First-principles data

crystal, symmetry, method, volume [Å^3/atom]
V2CoP, I-4, DFT-PBE, 12